## In2GaBSb3P in Pmm2
r²SCAN results
mass per unit volume: 5.521 g/cm³
mean nearest-neighbour (NN) spacing: 2.412 Å
cell length a: 4.146 Å
b: 8.379 Å
length of lattice vector c: 6.117 Å
average distance from Sb to the nearest atom: 2.344 Å

## CuZn$_2$Zr$_3$ in P4/mmm
r²SCAN results
mass per unit volume: 7.201 g/cm³
mean nearest-neighbour (NN) spacing: 2.851 Å
cell length a: 3.280 Å
length of lattice vector c: 10.03 Å
Zr-site bond length averaged over the 12 nearest neighbours: 2.998 Å